First-principles data

formula; symmetry; method; result
hafnium tantalum niobium nitride (HfTa2Nb2N5); #107; SevenNet-0 (machine-learned potential); C44 70.46 GPa
CoNiCu intermetallic; #107; MACE-MPA-0 (machine-learned potential); "C44 108.9 GPa; ν_H 0.302; isotropic aggregate V_P 5.579 km/s; v_t (polycrystal) 2.973 km/s; Debye temperature derived from elastic moduli 440.6 K"
Mg2HfSiO6; R3; SevenNet-0 (machine-learned potential); C44 69.36 GPa
HfCo6Ge3Si3; P-6m2; MACE-MPA-0 (machine-learned potential); "C44 89.62 GPa; ν_H 0.279; isotropic aggregate V_P 6.319 km/s; v_t (polycrystal) 3.498 km/s; Debye temperature derived from elastic moduli 498.0 K"